Simulation summary

## Si vacancy near the interface of a SiO₂ layer on 4H-SiC(11̄00), in 4H-SiC, 3.8 Å from interface 2, site coordinated by 4 C
DFT-HSE06 results
remark: one site in one model; a metastable level; the defect moves or rebonds away from this site; this method missed its lab check; includes rebonding
vertical 0-to--1 level measured from the valence band maximum of 4H-SiC: 2.95 eV
reorganization energy in the final charge state, q = 0 → -1: 0.51 eV
vertical -1-to-0 level measured from the valence band maximum of 4H-SiC: 1.04 eV
reorganization energy in the final charge state, q = -1 → 0: 1.40 eV
mass-weighted displacement ΔQ between charge states 0 and -1: 9.9 amu^½ Å